Calculated properties

1. KAl(SeO4)2 (space group P-3): r²SCAN single-crystal elastic constant C15 1.5 GPa
2. Ge2P2S6 (space group Pc): r2SCAN+rVV10 single-crystal elastic constant C44 16.0 GPa, single-crystal elastic constant C55 14.9 GPa, single-crystal elastic constant C66 11.0 GPa, single-crystal elastic constant C15 -3.1 GPa, single-crystal elastic constant C25 -1.3 GPa, single-crystal elastic constant C35 -10.6 GPa
3. Sc6TeO12 (space group R-3): r²SCAN single-crystal elastic constant C15 14.3 GPa
4. Y3Fe8Ni (space group R-3m): r²SCAN single-crystal elastic constant C11 180 GPa, single-crystal elastic constant C12 58.6 GPa, single-crystal elastic constant C13 78.6 GPa, single-crystal elastic constant C33 204 GPa, single-crystal elastic constant C44 53.1 GPa, single-crystal elastic constant C14 5.1 GPa
5. LaMg6Ge2 (space group P4/mmm): r²SCAN single-crystal elastic constant C11 99.6 GPa, single-crystal elastic constant C12 32.8 GPa, single-crystal elastic constant C13 29.4 GPa, single-crystal elastic constant C33 89.6 GPa, single-crystal elastic constant C44 33.7 GPa, single-crystal elastic constant C66 47.7 GPa
6. columbite-type MgV2O6: r²SCAN single-crystal elastic constant C44 70.3 GPa, single-crystal elastic constant C55 105 GPa, single-crystal elastic constant C66 38.1 GPa
7. Ca2Pt2Al3Sn (space group Cm): r²SCAN single-crystal elastic constant C11 93.6 GPa, single-crystal elastic constant C12 42.2 GPa, single-crystal elastic constant C13 30.5 GPa, single-crystal elastic constant C22 173 GPa, single-crystal elastic constant C23 78.8 GPa, single-crystal elastic constant C33 128 GPa
8. Zr3Rh4 (space group R-3): r²SCAN single-crystal elastic constant C15 12.4 GPa
9. CaIr4B4 (space group P42/n): r²SCAN single-crystal elastic constant C16 32.8 GPa
10. Ti2V2C3 (space group C2/m): r²SCAN single-crystal elastic constant C11 403 GPa, single-crystal elastic constant C12 126 GPa, single-crystal elastic constant C13 129 GPa, single-crystal elastic constant C22 439 GPa, single-crystal elastic constant C23 109 GPa, single-crystal elastic constant C33 401 GPa
11. Ge2WF8 (space group P-1): r2SCAN+U+rVV10 single-crystal elastic constant C24 -8.7 GPa, single-crystal elastic constant C25 0.2 GPa, single-crystal elastic constant C26 -6.1 GPa, single-crystal elastic constant C34 -5.8 GPa, single-crystal elastic constant C35 -1.4 GPa, single-crystal elastic constant C36 -4.6 GPa
12. Na2CuFeF7 (space group Cc): r2SCAN+U single-crystal elastic constant C46 0.2 GPa
13. V3Mo(PO4)6 (space group P1): r2SCAN+U single-crystal elastic constant C24 -9.5 GPa, single-crystal elastic constant C25 -3.9 GPa, single-crystal elastic constant C26 -5.5 GPa, single-crystal elastic constant C34 -0.8 GPa, single-crystal elastic constant C35 -5.3 GPa, single-crystal elastic constant C36 -1.5 GPa
14. C21H13CdNO4 (space group P-1): r2SCAN+rVV10 single-crystal elastic constant C44 11.3 GPa, single-crystal elastic constant C55 17.5 GPa, single-crystal elastic constant C66 7.5 GPa, single-crystal elastic constant C14 5.2 GPa, single-crystal elastic constant C15 -5.9 GPa, single-crystal elastic constant C16 -4.0 GPa
15. CaSn5Te6 (space group C2/m): r2SCAN+rVV10 single-crystal elastic constant C11 82.4 GPa, single-crystal elastic constant C12 20.0 GPa, single-crystal elastic constant C13 34.9 GPa, single-crystal elastic constant C22 82.1 GPa, single-crystal elastic constant C23 35.2 GPa, single-crystal elastic constant C33 67.4 GPa
16. Mg6RhSb2 (space group P-62m): r²SCAN single-crystal elastic constant C11 87.4 GPa, single-crystal elastic constant C12 48.2 GPa, single-crystal elastic constant C13 33.4 GPa, single-crystal elastic constant C33 85.1 GPa, single-crystal elastic constant C44 18.3 GPa
17. Sr2ZrPd3Sb4 (space group P-4m2): r²SCAN single-crystal elastic constant C11 107 GPa, single-crystal elastic constant C12 56.3 GPa, single-crystal elastic constant C13 66.8 GPa, single-crystal elastic constant C33 116 GPa, single-crystal elastic constant C44 24.5 GPa, single-crystal elastic constant C66 25.3 GPa
18. Y2CTe (space group P63/mmc): r²SCAN single-crystal elastic constant C11 163 GPa, single-crystal elastic constant C12 52.5 GPa, single-crystal elastic constant C13 52.3 GPa, single-crystal elastic constant C33 186 GPa, single-crystal elastic constant C44 66.9 GPa
19. Ag3Ni(PO4)2 (space group C2/m): r2SCAN+U (remark: elastically unstable) single-crystal elastic constant C44 5.2 GPa, single-crystal elastic constant C55 25.4 GPa, single-crystal elastic constant C66 11.3 GPa, single-crystal elastic constant C15 6.6 GPa, single-crystal elastic constant C25 -6.7 GPa, single-crystal elastic constant C35 -5.0 GPa
20. CuS2O6F2 (space group P-1): r2SCAN+rVV10 single-crystal elastic constant C24 -4.9 GPa, single-crystal elastic constant C25 -0.3 GPa, single-crystal elastic constant C26 1.5 GPa, single-crystal elastic constant C34 4.3 GPa, single-crystal elastic constant C35 -2.7 GPa, single-crystal elastic constant C36 -0.1 GPa
21. C16H11NO2 (space group P-1): r2SCAN+rVV10 single-crystal elastic constant C24 21.5 GPa, single-crystal elastic constant C25 5.4 GPa, single-crystal elastic constant C26 1.2 GPa, single-crystal elastic constant C34 24.5 GPa, single-crystal elastic constant C35 17.2 GPa, single-crystal elastic constant C36 10.9 GPa
22. Cd3Te2S (space group P3m1): r2SCAN+rVV10 single-crystal elastic constant C11 69.8 GPa, single-crystal elastic constant C12 36.4 GPa, single-crystal elastic constant C13 33.5 GPa, single-crystal elastic constant C33 76.9 GPa, single-crystal elastic constant C44 11.7 GPa, single-crystal elastic constant C14 -5.9 GPa
23. Y12Fe6Bi (space group Im-3): r²SCAN single-crystal elastic constant C11 79.3 GPa, single-crystal elastic constant C12 39.5 GPa, single-crystal elastic constant C44 27.4 GPa
24. In2Ga5Al (space group P-1): r²SCAN single-crystal elastic constant C45 -5.8 GPa, single-crystal elastic constant C46 2.8 GPa, single-crystal elastic constant C56 7.3 GPa